DFT results

According to r²SCAN on HSE06 geometries, Sr on Hf's site next to Ta on Hf's site in monoclinic HfO2 (P21/c) (charge -2, spin 1/2, about C1 symmetry, nucleus: O with 3 Hf at 2.06 to 2.33 Å and 1 Ta at 2.29 Å, 2.29 Å from the atom with the most spin) has a spin density integrated over the atom's Voronoi cell of 0.037 electrons. At the DD-PBE0 on HSE06 geometries level, substitutional aluminum on the yttrium site complexed with substitutional nitrogen on the oxygen site in bixbyite yttrium sesquioxide (charge +2, spin 1/2, on the Y site with 6 O at a mean 2.28 Å, about C1 symmetry, nucleus: Y with 6 O at 2.19 to 2.54 Å, 3.47 Å from the atom with the most spin) shows a spin density integrated over the atom's Voronoi cell of 0.004 electrons.